[DFT (r2SCAN)] Am2Be2GeO7 (space group P-42_1m): heat of formation = -2.84 eV/atom
[DFT (r2SCAN)] Ca2BaGe4 (space group Immm): heat of formation = -0.66 eV/atom
[r²SCAN+rVV10] GaInHgSe4 (space group I-4): heat of formation = -0.59 eV/atom
[r²SCAN+rVV10] C7H7BO3 (space group Cc): heat of formation = -0.50 eV/atom
[DFT (r2SCAN)] SnNi14Sb (space group P4/mmm): heat of formation = -0.02 eV/atom
[DFT (r2SCAN)] Ba3Ti4Nb4O21 (space group C2/c): heat of formation = -3.23 eV/atom
[DFT (r2SCAN)] Bi2Pd8Mn (space group Immm): heat of formation = -0.29 eV/atom
[r²SCAN+rVV10] Bi2GaCa2 (space group Cmc2_1): heat of formation = -0.69 eV/atom
[DFT (r2SCAN)] La3Rh2Ge3 (space group Cmcm): heat of formation = -0.93 eV/atom
[r²SCAN+rVV10] GaLa2Se (space group Cmcm): heat of formation = -1.47 eV/atom
[DFT (r2SCAN)] Al2CaSiO6 (space group P2/c): heat of formation = -3.29 eV/atom; vs lab value: Al2CaSiO6 (Ca-Tschermak clinopyroxene, C2/c): formation enthalpy = -3280.2 kJ/mol (298 K)
[r²SCAN+U+rVV10] Cu2Ag2Cl5 (space group P2_1/m): heat of formation = -0.64 eV/atom
[r²SCAN+rVV10] C8HF7N2 (space group P3_2): heat of formation = -0.78 eV/atom
[DFT (r2SCAN)] Sc2SbP (space group R-3m): heat of formation = -1.37 eV/atom
[r²SCAN+rVV10] CrK4S4 (space group P4_2/nmc): heat of formation = -1.25 eV/atom
[r²SCAN+rVV10] Cs2NaGdSb2 (space group Ibam): heat of formation = -0.86 eV/atom